Calculated properties

1. otherwise H-covered Si0.75Ge0.25(001)-2×1, reaction SiH2Cl2(g) → SiH2Cl* + Cl* (dissociative adsorption) at the two atoms of one dimer (bare Si and bare Si), 2.41 nm² cell: r2SCAN+rVV10 (remark: one random arrangement of the alloy) d(Si–Si) at the TS (bond formed) 3.02 angstrom, transition-state interatomic distance of the Cl–Si bond made in the reaction 2.39 angstrom, R(Si-Cl) in the transition-state geometry, bond broken 2.17 angstrom, lower bound on the TS imaginary frequency 62 cm-1
2. hydrogen-terminated Si(001)-2×1 surface with one germanium atom just beneath the reaction site, reaction SiCl2(g) + H* → SiHCl2* (insertion in a surface bond) at a surface Si atom, 2.36 nm² surface cell: r2SCAN+rVV10 d(Si–Si) at the TS (bond formed) 2.34 angstrom, transition-state interatomic distance of the Si–H bond made in the reaction 1.66 angstrom, R(Si-H) in the transition-state geometry, bond broken 1.84 angstrom, lower bound on the TS imaginary frequency 352 cm-1
3. 2×1-reconstructed clean Si(001) surface at +3.0% biaxial in-plane strain, reaction SiH3CH3(g) → SiH2CH3* + H* (dissociative adsorption) at the two atoms of one dimer (bare Si and bare Si), 2.51 nm² surface cell: r2SCAN+rVV10 d(Si–Si) at the TS (bond formed) 2.86 angstrom, transition-state interatomic distance of the H–Si bond made in the reaction 1.60 angstrom, R(Si-H) in the transition-state geometry, bond broken 1.72 angstrom, lower bound on the TS imaginary frequency 133 cm-1
4. clean Si(001)-(2×1) with one subsurface As atom just below the reaction site, reaction SiH2Cl2(g) → SiHCl2* + H* (dissociative adsorption) at the two atoms of one dimer (bare Si and bare Si), 2.36 nm² surface cell: r2SCAN+rVV10 d(Si–Si) at the TS (bond formed) 2.78 angstrom, transition-state interatomic distance of the H–Si bond made in the reaction 1.64 angstrom, R(Si-H) in the transition-state geometry, bond broken 1.65 angstrom, lower bound on the TS imaginary frequency 91 cm-1
5. bare (100) face of TiN, reaction Si2Cl6 → SiCl3* + SiCl3*, 1.16 nm² supercell: r2SCAN+rVV10 interatomic Si–Si distance at the TS for a bond that breaks 3.73 angstrom, lower limit of the transition-state imaginary frequency 59 cm-1